Calculated properties

formula & symmetry & method & result \\
\hline
Eu2YbN2 & P-3m1 & r2SCAN+rVV10 & Yb magnetic moment -0.59 Bohr magnetons; N magnetic moment -0.12 Bohr magnetons \\
TiMn & Fd-3m & r2SCAN meta-GGA & Ti magnetic moment -1.23 Bohr magnetons; Mn magnetic moment 3.81 Bohr magnetons \\
CrV2O6 & P-1 & r2SCAN+U & Cr magnetic moment 2.42 Bohr magnetons \\
PbCuIrO5 & C2/m & r2SCAN+U & Cu magnetic moment 0.59 Bohr magnetons \\
Sr5P2 & C2/c, #15 & r2SCAN+rVV10 & P magnetic moment -0.01 Bohr magnetons \\
Ag3MnBr2Cl6 & P-1, #2 & r2SCAN+U+rVV10 & Mn magnetic moment 3.80 Bohr magnetons; Br magnetic moment -0.07 Bohr magnetons \\
K2CuZnF6 & P4/mbm, #127 & r2SCAN+U & Cu magnetic moment 0.80 Bohr magnetons \\
Rb2AcUSe4 & P2/m & r2SCAN+rVV10 & U magnetic moment 2.72 Bohr magnetons \\